{"compound": "SiMe3(OH) adsorbed on Ru(0001), with a quarter layer of O in hcp hollows (2×2)", "system": "coverage 0.99 per nm², intact", "method": "rev-vdW-DF2", "shortest adsorbate–surface O–Ru distance [Å]": 2.23}
{"compound": "HCOOH adsorbed on bare RuO2(110)", "system": "coverage 0.85 per nm², intact", "method": "rev-vdW-DF2", "remark": "at best metastable, as a reacted form is lower in r2SCAN+rVV10", "shortest adsorbate–surface O–Ru distance [Å]": 2.12}